SevenNet-l3i5 (machine-learned potential) predicts that AuCuSn$_2$ [Pnnm, orthorhombic] has a lowest Γ-point phonon frequency excluding acoustic modes (imaginary reported as negative) of 29.50 cm^-1.
SevenNet-0 (machine-learned potential) predicts that ordered Ta$_{0.5}$Nb$_{0.5}$P [Pmm2, orthorhombic] has a lowest Γ-point phonon frequency excluding acoustic modes (imaginary reported as negative) of 63.40 cm^-1.